DFT results

* monoclinic SbAs2P (Pm, no. 6): r2SCAN+rVV10 plasma frequency 1.45 eV, rms Fermi velocity 4.52 ×10⁵ m/s, resistivity times mean free path 112 ×10⁻¹⁶ Ω m², lowest plasma frequency 0.96 eV, highest plasma frequency 1.79 eV, resistivity times mean free path along best axis 78.7 ×10⁻¹⁶ Ω m²
* rhombohedral Co2Pd3 (R-3m, no. 166): r2SCAN interband ε2 (3 eV) 12, interband ε2 (5 eV) 4.8
* tetragonal CuCdRhF6 (P42nm, no. 102): r2SCAN r2SCAN gap without the coupling 0.63 eV
* tetragonal LaCu2GaGe (P4/nmm, no. 129): r2SCAN states at the Fermi level per eV per atom of its element (La 5d) 0.65, states at the Fermi level per eV per atom of its element (La 4f) 0.085, states at the Fermi level per eV per atom of its element (Cu 3d) 0.13, states at the Fermi level per eV per atom of its element (Ga 4s) 0.039, states at the Fermi level per eV per atom of its element (Ga 4p) 0.40, states at the Fermi level per eV per atom of its element (Ge 4s) 0.021